Computed values

formula & space group & theory & DOS near E_F (about ±0.2 eV) [states/eV per atom] \\
\hline
WRh₃ & P6₃/mmc, #194 & PBEsol & 0.724 \\